First-principles data

- NiGeO3 in R-3, temperature: 300: Boltzmann equation in r2SCAN (remark: without scattering by spins) orientationally averaged κ_lat at room temperature from r2SCAN 17.6 W m⁻¹ K⁻¹, lowest principal lattice thermal conductivity at room temperature from the phonon Boltzmann equation with r2SCAN force constants 16.19 W m⁻¹ K⁻¹, r2SCAN Boltzmann-transport lattice thermal conductivity anisotropy (highest/lowest direction) at room temperature 1.13
- MgCoCrS4 (magnesium cobalt chromium sulfide) in Imma, temperature: 300: Boltzmann equation in r2SCAN (remark: without scattering by spins) orientationally averaged κ_lat at room temperature from r2SCAN 19.7 W m⁻¹ K⁻¹, lowest principal lattice thermal conductivity at room temperature from the phonon Boltzmann equation with r2SCAN force constants 19.18 W m⁻¹ K⁻¹, r2SCAN Boltzmann-transport lattice thermal conductivity anisotropy (highest/lowest direction) at room temperature 1.04
- LiMg2AlS4 (lithium magnesium aluminum sulfide) in I-4, temperature: 300: Boltzmann equation in r2SCAN orientationally averaged κ_lat at room temperature from r2SCAN 18.1 W m⁻¹ K⁻¹, lowest principal lattice thermal conductivity at room temperature from the phonon Boltzmann equation with r2SCAN force constants 16.12 W m⁻¹ K⁻¹, r2SCAN Boltzmann-transport lattice thermal conductivity anisotropy (highest/lowest direction) at room temperature 1.18, average frequency-normalised phonon linewidth at room temperature (Boltzmann transport, r2SCAN) 0.72 %, relative coherence contribution to the lattice thermal conductivity at room temperature (BTE, r2SCAN) 0.66 %
- Cs3Al3OSe4S in P-1, temperature: 300: Boltzmann equation in r2SCAN orientationally averaged κ_lat at room temperature from r2SCAN 0.37 W m⁻¹ K⁻¹, lowest principal lattice thermal conductivity at room temperature from the phonon Boltzmann equation with r2SCAN force constants 0.19 W m⁻¹ K⁻¹, r2SCAN Boltzmann-transport lattice thermal conductivity anisotropy (highest/lowest direction) at room temperature 3.70, average frequency-normalised phonon linewidth at room temperature (Boltzmann transport, r2SCAN) 5.80 %, relative coherence contribution to the lattice thermal conductivity at room temperature (BTE, r2SCAN) 41.00 %